Calculated properties

[EAM (force field)] FeCoNi (P3m1, No. 156): shear modulus (Hill average) = 55.36 GPa, Young's modulus (Hill average) = 148.5 GPa, elastic constant C11 = 273.5 GPa, elastic constant C12 = 114.4 GPa, elastic constant C13 = 82.26 GPa, elastic constant C33 = 297.8 GPa [expt.: FeCoNi (Fm-3m): shear modulus = 60 GPa (polycrystal); FeCoNi (fcc, Fm-3m): Young's modulus = 162.3 GPa (tensile test)]
[MACE-MPA-0 (machine-learned potential)] CuNi3Al4 (Im-3m, No. 229): shear modulus (Hill average) = 63.93 GPa, Young's modulus (Hill average) = 169.6 GPa, highest zone-centre vibration of the computed cell = 344.9 cm⁻¹, energy of mixing from NiAl and CuAl in the Pm-3m structure = -20.30 meV/atom
[GFN1-xTB (tight binding)] zincblende Sn0.5Ge0.5: shear modulus (Hill average) = 22.64 GPa, Young's modulus (Hill average) = 60.86 GPa, elastic constant C11 = 86.52 GPa, elastic constant C12 = 54.39 GPa, elastic constant C44 = 28.49 GPa
[SevenNet-l3i5 (machine-learned potential)] IrCuAl3 (P3m1, No. 156): shear modulus (Hill average) = 46.33 GPa, Young's modulus (Hill average) = 125.5 GPa, elastic constant C11 = 199.8 GPa, elastic constant C12 = 110.1 GPa, elastic constant C13 = 99.56 GPa, elastic constant C33 = 283.2 GPa